## Si2CN4 (silicon carbodiimide nitride) in Aea2, orthorhombic, N-site H, on the 8b site with 1 C neighbours at a mean 1.21 Å
DFT (r2SCAN) results
Bader charge on H for defect charge state q = -3: -0.72 e